Simulation summary

HSE06 ΔSCF on r2SCAN+rVV10 geometries gives a surface O atom (bonded to H and Si, and to Hf of the adsorbate; level with the adsorbate-free surface's top heavy atom) beside the adsorbed product of the step Hf-O-H* + AlMe3 → Hf-O-AlMe2* + CH4 (earlier: HfCl4 binds at O-H and loses Cl as HCl, then H2O replaces the grafted group's Cl with OH, releasing HCl (three times)) on (101) face of alpha-cristobalite SiO2 carrying 4.9 hydroxyls per square nanometre as single silanols (surface coverage 0.61 nm⁻²) (remark: its lab check passed, but had no case like this; the product may have lower forms) an O 1s core-electron binding energy (CEBE) from the adsorbate-free substrate's vacuum level on a scale anchored to one measured line of 540.01 eV and an O 1s core-level shift with respect to the substrate line of 2.05 eV.

PBEsol ΔSCF on r2SCAN+rVV10 geometries predicts that a surface O atom (bonded to 3 Hf, and to Mo of the adsorbate; 1.1 Å below the adsorbate-free surface's top heavy atom) beside intact adsorbed MoO2Cl2 on hydroxylated monoclinic HfO2(-111), with 2.3 terminal OH and 2.3 bridging OH per nm² (coverage 0.76 per nm²) (remark: its lab check passed, but had no case like this) has an O 1s core-electron binding energy (CEBE) from the adsorbate-free substrate's vacuum level on a scale anchored to one measured line of 535.62 eV and an O 1s core-level shift with respect to the substrate line of 0.27 eV.

r2SCAN ΔSCF on r2SCAN+rVV10 geometries gives a surface O atom (bonded to 3 Al; 3.0 Å below the adsorbate-free surface's top heavy atom) beside reacted SiMeCl3 (split into CH3Cl2Si (on O) and Cl (with no bond to the surface)) on amorphous Al2O3 surface at a coverage of 7.2 OH per nm² (surface coverage 0.90 nm⁻²) (remark: its lab check passed, but had no case like this; one small patch, and a learned potential made the glass; the surface is metastable, as it has a lower form; other products may be lower) an O 1s core-electron binding energy (CEBE) from the adsorbate-free substrate's vacuum level on a scale anchored to one measured line of 535.71 eV, an O 1s core-level shift with respect to the substrate line of -0.32 eV, an O 1s XPS shift due to initial-state effects, measured from the substrate's own peak of -0.53 eV and a final-state contribution to the O 1s core-level shift relative to the substrate peak of 0.21 eV.